Sn2Ti2Cd3CaO12 (space group #1); HSEsol; calculated minimum vertical gap between the valence and conduction bands: 4.41 eV; mass density: 6.66 g/cm^3; ΔE vs. competing phases: 30 meV atom⁻¹